{"formula": "Cd1 In1", "sg": "Pmmn, #59", "case": "-1.5% biaxial strain in the (001) plane", "xc": "DFT-PBEsol", "lattice constant a [Å]": 3.173, "lattice constant b [Å]": 4.338, "lattice constant c [Å]": 6.629, "density [g/cm³]": 8.270, "mean distance to the nearest neighbour [Å]": 3.124, "shortest distance from In to its first shell of neighbours [Å]": 3.168}
{"formula": "ordered Hf0.25Ti0.75N", "sg": "P4/mmm, #123", "case": "-0.5% biaxial strain in the (001) plane", "xc": "DFT-PBE", "lattice constant a [Å]": 3.060, "lattice constant c [Å]": 8.676, "density [g/cm³]": 7.729, "mean distance to the nearest neighbour [Å]": 2.106, "shortest distance from Hf to its first shell of neighbours [Å]": 2.164, "longest distance from Hf to its first shell of neighbours [Å]": 2.212}
{"formula": "InGa4AlAs6", "sg": "P3m1", "xc": "DFT-r2SCAN", "lattice constant a [Å]": 4.047, "lattice constant c [Å]": 20.07, "density [g/cm³]": 5.076, "mean distance to the nearest neighbour [Å]": 2.473}
{"formula": "Hg1 O4 S1", "sg": "F-43m, #216", "case": "at 6 GPa", "xc": "DFT-PBE", "lattice constant a [Å]": 8.251, "density [g/cm³]": 3.508, "mean distance to the nearest neighbour [Å]": 1.569, "shortest distance from Hg to its first shell of neighbours [Å]": 2.113, "longest distance from Hg to its first shell of neighbours [Å]": 2.113, "change in volume [%]": -8.697, "observed": "Hg1 O4 S1 (Pmn21) at ambient pressure: density = 6.47 g/cm³"}
{"formula": "HfZr2NbO8", "sg": "Pmm2", "xc": "DFT-PBEsol", "lattice constant a [Å]": 3.561, "lattice constant b [Å]": 3.562, "lattice constant c [Å]": 10.22, "density [g/cm³]": 7.457, "mean distance to the nearest neighbour [Å]": 2.058, "shortest distance from Hf to its first shell of neighbours [Å]": 2.057}
{"formula": "Mo4As3P", "sg": "C2", "case": "+0.5% biaxial strain in the (100) plane", "xc": "DFT (LDA)", "lattice constant a [Å]": 4.622, "lattice constant b [Å]": 11.40, "lattice constant c [Å]": 4.658, "density [g/cm³]": 8.651, "mean distance to the nearest neighbour [Å]": 2.477, "shortest distance from Mo to its first shell of neighbours [Å]": 2.458}
{"formula": "O6 Si2 Ti1", "sg": "C222, #21", "xc": "DFT-PBEsol", "lattice constant a [Å]": 5.156, "lattice constant b [Å]": 9.434, "lattice constant c [Å]": 5.826, "density [g/cm³]": 2.344, "mean distance to the nearest neighbour [Å]": 1.643}
{"formula": "Ca3PSb", "sg": "P3m1", "case": "at 2 GPa", "xc": "DFT-PBEsol", "lattice constant a [Å]": 4.855, "lattice constant c [Å]": 6.773, "density [g/cm³]": 3.279, "mean distance to the nearest neighbour [Å]": 2.926, "mean distance from the Ca site to its first shell of neighbours [Å]": 3.245}
{"formula": "ordered Cd0.5Hg0.5Br2", "case": "two-dimensional (2D) nanosheet, +3.2% uniaxial strain in its plane, at right angles to a shortest lattice vector", "xc": "DFT-PBE", "lattice constant a [Å]": 4.042, "lattice constant b [Å]": 7.340, "mean distance to the nearest neighbour [Å]": 2.816, "height between the outermost atoms [Å]": 3.138, "shortest distance from Br to its first shell of neighbours [Å]": 2.802, "longest distance from Br to its first shell of neighbours [Å]": 2.975}
{"formula": "HfTiSe4", "sg": "C2/m", "xc": "PBE+D3(BJ)", "lattice constant a [Å]": 13.46, "lattice constant b [Å]": 3.604, "lattice constant c [Å]": 6.244, "density [g/cm³]": 6.702, "mean distance to the nearest neighbour [Å]": 2.583, "β of the conventional cell [°]": 117.5}
{"formula": "Al1 Co1 Cu1 Ti1", "sg": "P4mm, #99", "xc": "DFT-PBEsol", "lattice constant a [Å]": 2.809, "lattice constant c [Å]": 6.434, "density [g/cm³]": 6.452, "mean distance to the nearest neighbour [Å]": 2.498, "shortest distance from Co to its first shell of neighbours [Å]": 2.475, "longest distance from Co to its first shell of neighbours [Å]": 2.512}
{"formula": "Cu1 Fe5 Se6", "sg": "P-3m1, #164", "case": "-1% uniaxial strain along [11-20]", "xc": "DFT-PBEsol", "lattice constant a [Å]": 3.669, "lattice constant c [Å]": 15.19, "density [g/cm³]": 7.712, "mean distance to the nearest neighbour [Å]": 2.425, "shortest distance from Cu to its first shell of neighbours [Å]": 2.566, "longest distance from Cu to its first shell of neighbours [Å]": 2.657}
{"formula": "Co1 O6 Ru1 Sb2", "sg": "P4mm, #99", "case": "at 4 GPa", "xc": "rev-vdW-DF2", "lattice constant a [Å]": 3.726, "lattice constant c [Å]": 8.331, "density [g/cm³]": 7.170, "mean distance to the nearest neighbour [Å]": 1.983, "shortest distance from Co to its first shell of neighbours [Å]": 1.870, "longest distance from Co to its first shell of neighbours [Å]": 1.896}
{"formula": "ordered Sn0.4Ge0.6", "sg": "Cm, #8", "case": "+1.5% biaxial strain in the (001) plane", "xc": "DFT-r2SCAN", "lattice constant a [Å]": 14.35, "lattice constant b [Å]": 4.336, "lattice constant c [Å]": 10.44, "density [g/cm³]": 5.387, "mean distance to the nearest neighbour [Å]": 2.550, "shortest distance from Ge to its first shell of neighbours [Å]": 2.474}
{"formula": "Cu1 O1 Sb1 Se1", "sg": "R3m, #160", "case": "at 2 GPa", "xc": "DFT-PBEsol", "lattice constant a [Å]": 3.921, "lattice constant c [Å]": 15.88, "density [g/cm³]": 6.602, "mean distance to the nearest neighbour [Å]": 2.242, "shortest distance from Sb to its first shell of neighbours [Å]": 2.264, "longest distance from Sb to its first shell of neighbours [Å]": 2.264}
{"formula": "Pb3 Y5", "sg": "P63/mcm, #193", "xc": "DFT-r2SCAN", "lattice constant a [Å]": 9.030, "lattice constant c [Å]": 6.662, "density [g/cm³]": 7.526, "mean distance to the nearest neighbour [Å]": 3.136, "shortest distance from Y to its first shell of neighbours [Å]": 3.101, "longest distance from Y to its first shell of neighbours [Å]": 3.969}